First-principles data

According to HSE, NaS (disodium disulfide) [P1̄, triclinic] has a calculated bandgap of 2.92 eV.

According to SevenNet-0 (machine-learned potential), BeZn₃O₄ [I4̄2m, tetragonal] (P = 7.5 GPa) has a cell volume per atom of 10.3 Å^3/atom.